Simulation summary

gaseous CoCp(SMe2), name: (cyclopentadienyl)(dimethyl sulfide)cobalt
functional: ωB97M-V//ωB97X-D3(BJ)
multiplicity of the electronic ground state: 3

gaseous RhBrCl2
functional: ωB97M-V//ωB97X-D3(BJ)
remark: a ground state's spin is unsure
ground-state spin multiplicity (2S+1): 1

gaseous MoCl(NCMe)⁻, rearranged, anion of: (acetonitrile)chloromolybdenum
functional: ωB97M-V//ωB97X-D3(BJ)
multiplicity of the electronic ground state: 5

gaseous RhO(Me-amd)(CO)2, Me-amd: N,N'-dimethylacetamidinate
functional: ωB97M-V//ωB97X-D3(BJ)
remark: a species has a lower, rearranged form
ground-state spin multiplicity (2S+1): 1

gaseous PtF5I
functional: ωB97M-V//ωB97X-D3(BJ)
ground-state spin multiplicity (2S+1): 3

gaseous IrCp(NCMe), name: (acetonitrile)(cyclopentadienyl)iridium
functional: ωB97M-V//ωB97X-D3(BJ)
multiplicity of the electronic ground state: 1

gaseous MoCp2Cl
functional: ωB97M-V//ωB97X-D3(BJ)
ground-state spin multiplicity (2S+1): 2

gaseous Mo(CH3)2Cl2
functional: ωB97M-V//ωB97X-D3(BJ)
ground-state spin multiplicity (2S+1): 3

gaseous Mo(CO)4(py)⁺, cation of: tetracarbonyl(pyridine)molybdenum
functional: ωB97M-V//ωB97X-D3(BJ)
multiplicity of the electronic ground state: 2

gaseous Ru(NH2)(hfac)(CO)2⁻, anion of: amidodicarbonyl(hexafluoroacetylacetonato)ruthenium
functional: ωB97M-V//ωB97X-D3(BJ)
multiplicity of the electronic ground state: 2

gaseous Co(N(CH3)2)Cl
functional: ωB97M-V//ωB97X-D3(BJ)
ground-state spin multiplicity (2S+1): 4

gaseous Rh(OH)Cl2
functional: ωB97M-V//ωB97X-D3(BJ)
remark: a ground state's spin is unsure
ground-state spin multiplicity (2S+1): 1